Computed values

[GGA-PBEsol] Al₃Ga₂CuY₃ (P6̄2m): elastic stiffness constant C33 = 151.6 GPa, elastic stiffness constant C44 = 89.26 GPa, Poisson's ratio from the Hill-averaged bulk and shear moduli = 0.221, aggregate compressional wave velocity VP = 5.631 km s⁻¹, shear sound speed (polycrystalline) = 3.369 km s⁻¹, θD from the mean sound velocity = 413.9 K
[GGA-PBEsol] ZnScMg₂ (I4/mmm): elastic stiffness constant C33 = 72.17 GPa, elastic stiffness constant C44 = 53.56 GPa, Poisson's ratio from the Hill-averaged bulk and shear moduli = 0.235, aggregate compressional wave velocity VP = 5.526 km s⁻¹, shear sound speed (polycrystalline) = 3.253 km s⁻¹, θD from the mean sound velocity = 396.6 K
[rVV10] ScSiSe3 (R-3): elastic stiffness constant C33 = 37.58 GPa, elastic stiffness constant C44 = 9.10 GPa, Poisson's ratio from the Hill-averaged bulk and shear moduli = 0.259
[GGA-PBEsol] GaPt₆Ba₂As (R3̄m): elastic stiffness constant C33 = 152.1 GPa, elastic stiffness constant C44 = 17.33 GPa, Poisson's ratio from the Hill-averaged bulk and shear moduli = 0.386, aggregate compressional wave velocity VP = 3.551 km s⁻¹, shear sound speed (polycrystalline) = 1.532 km s⁻¹, θD from the mean sound velocity = 185.5 K
[HISS] RhIr₂Nb (P4/mmm): elastic stiffness constant C33 = 578.1 GPa, elastic stiffness constant C44 = 276.1 GPa, Poisson's ratio from the Hill-averaged bulk and shear moduli = 0.232
[HSE06] Rh₅MoV₄ (P4/mmm): elastic stiffness constant C33 = 443.3 GPa, elastic stiffness constant C44 = 116.1 GPa, Poisson's ratio from the Hill-averaged bulk and shear moduli = 0.329
[rVV10] Mo3SnS7Te (P3m1): elastic stiffness constant C33 = 54.27 GPa, elastic stiffness constant C44 = 6.07 GPa, Poisson's ratio from the Hill-averaged bulk and shear moduli = 0.297
[GGA-PBEsol] AuCu2InSn4 (P-3m1): elastic stiffness constant C33 = 108.3 GPa, elastic stiffness constant C44 = 26.32 GPa, Poisson's ratio from the Hill-averaged bulk and shear moduli = 0.366, aggregate compressional wave velocity VP = 3.451 km s⁻¹, shear sound speed (polycrystalline) = 1.589 km s⁻¹, θD from the mean sound velocity = 191.3 K
[HSE06+D3(BJ)] Ti₄HfS₄Se₆ (P3m1): elastic stiffness constant C33 = 64.48 GPa, elastic stiffness constant C44 = 23.10 GPa, Poisson's ratio from the Hill-averaged bulk and shear moduli = 0.192
[GGA-PBEsol] Nb2NiAl3 (P63/mmc): elastic stiffness constant C33 = 313.2 GPa, elastic stiffness constant C44 = 112.0 GPa, Poisson's ratio from the Hill-averaged bulk and shear moduli = 0.225, aggregate compressional wave velocity VP = 7.188 km s⁻¹, shear sound speed (polycrystalline) = 4.284 km s⁻¹, θD from the mean sound velocity = 577.8 K
[GGA-PBEsol] Al₃CuIr₂Ru₂ (R3̄m): elastic stiffness constant C33 = 442.1 GPa, elastic stiffness constant C44 = 109.7 GPa, Poisson's ratio from the Hill-averaged bulk and shear moduli = 0.280, aggregate compressional wave velocity VP = 5.890 km s⁻¹, shear sound speed (polycrystalline) = 3.256 km s⁻¹, θD from the mean sound velocity = 458.4 K
[LDA] Zr₃SiS₈ (P3̄m1): elastic stiffness constant C33 = 50.34 GPa, elastic stiffness constant C44 = 10.12 GPa, highest phonon frequency at q = 0 for the cell used in the calculation = 379.1 cm⁻¹, Poisson's ratio from the Hill-averaged bulk and shear moduli = 0.269